r2SCAN meta-GGA run on amorphous oxide of Ga and Zn in the atomic ratio 1:2, O atom (bonded to 1 Ga and 3 Zn; 2.86 Å from the defect) at an O vacancy holding one H (charge +1; as H on metal; the missing O was bonded to 1 Ga and 3 Zn; nearest metals Ga at 1.8 Å, Zn at 2.0 Å, Zn at 2.3 Å, Zn at 3.1 Å and Ga at 3.4 Å) (remark: such values missed their lab check; a learned potential made the glass; includes a lasting rearrangement of the glass; the sign means little, as η is near 1) finished: quadrupole coupling C_Q of ¹⁷O = 2.24 MHz, field-gradient asymmetry η = 0.96
LAK on r2SCAN geometries run on amorphous oxide of Ga and Zn in the atomic ratio 1:1, O atom (bonded to 2 Ga and 2 Zn; to 1 Ga and 2 Zn without the defect; 1.99 Å from the defect) at an O vacancy holding two H (charge +2; as one H on metal and a hydroxyl; the missing O was bonded to 2 Ga and 1 Zn; nearest metals Ga at 1.5 Å, Zn at 2.4 Å, Ga at 2.5 Å, Zn at 3.1 Å and Zn at 3.3 Å) (remark: such values missed their lab check; a learned potential made the glass) finished: quadrupole coupling C_Q of ¹⁷O = -1.61 MHz